Computed values

HSE06 on r²SCAN geometries gives an O vacancy (charge +1; the missing O was bonded to 4 In; nearest metals In at 2.0 Å, In at 2.0 Å, In at 2.3 Å, In at 3.6 Å and In at 3.7 Å) in amorphous In-Ga-Zn oxide (In:Ga:Zn = 5:1:3) (remark: not checked against measurements; a learned potential made the glass; it may ionize in a larger cell; this form is never the stable one in HSE06) an RMS field spread σ_B of the whole In, Ga and H EPR hyperfine pattern about its center of gravity of 214.4 mT, a second-moment width √M_2 of the full In, Ga and H ESR hyperfine envelope omitting the nucleus with the largest share of M_2 of 139.7 mT and a spin PR (fraction of the ~170-atom supercell) of 0.079.
LAK on r²SCAN geometries predicts that InP (space group F-43m) doped with 7.3×10²⁰ cm⁻³ C occupying 3.7% of the In sublattice (periodic array of neutral dopants, at the undoped r2SCAN+rVV10 lattice, site symmetry 3m, no spin-orbit coupling) (remark: not checked against measurements; another form is close in energy, and other methods may prefer it) has a host-core-aligned shift of the valence band maximum (VBM) with doping of 0.047 eV, an unfolded spectral weight of the valence band maximum of 77 %, an atom-projected weight of C at the valence band edge E_V of 2.4 % and an exchange splitting of the valence band maximum (minority minus majority spin) of -0.098 eV.